Task: estimate the DFT (r2SCAN) result for an O atom (bonded to 1 In, 1 Ga and 2 Zn; 3.13 Å from the defect) at an O vacancy holding two H (charge 0; as two H on metals; the missing O was bonded to 1 Ga and 3 Zn; nearest metals Ga at 1.6 Å, Zn at 2.1 Å, Zn at 2.2 Å, Zn at 2.7 Å and Zn at 3.4 Å) in amorphous In-Ga-Zn oxide (In:Ga:Zn = 1:3:6) (remark: such values missed their lab check; a learned potential made the glass).
Answer: oxygen-17 quadrupolar coupling C_Q 3.67 MHz and electric field gradient asymmetry parameter 0.62

Task: estimate the LAK on r²SCAN geometries result for an O atom (bonded to 1 In, 1 Ga and 1 Zn; to 1 In and 2 Ga without the defect; 3.28 Å from the defect) at interstitial H (charge -1; as a hydroxyl; nearest metals Ga at 2.4 Å, Ga at 2.5 Å, In at 3.1 Å, Ga at 3.3 Å and Ga at 3.3 Å) in amorphous In-Ga-Zn-O (In:Ga:Zn = 1:2:1) (remark: such values missed their lab check; a learned potential made the glass; metals trap two of the electrons, and in HSE06 such forms are almost never as stable as charge +1; includes a lasting rearrangement of the glass).
Answer: oxygen-17 quadrupolar coupling C_Q 3.96 MHz